SnSiP (space group P-3m1) / vdW-DF-cx / calculated band gap 0.00 eV